Simulation summary

Formula; Symmetry; Theory; Result
tetragonal Pd3AuZn4; P4/mmm; r²SCAN; "lattice constant a 2.926 Å; lattice constant c 13.41 Å; density 11.24 g/cm³; mean distance to the nearest neighbour 2.648 Å; shortest distance between two atoms 2.630 Å"
monoclinic PdF5; C2/c; r2SCAN+D3(BJ); "lattice constant a 9.259 Å; lattice constant b 4.825 Å; lattice constant c 7.029 Å"
Ge3SiO8; P2/m; r²SCAN; "lattice constant a 4.351 Å; lattice constant b 2.821 Å; lattice constant c 8.720 Å; density 5.804 g/cm³; mean distance to the nearest neighbour 1.833 Å; β of the conventional cell 90.36 °"
cubic CuF3; Im-3; r²SCAN; lattice constant a 7.294 Å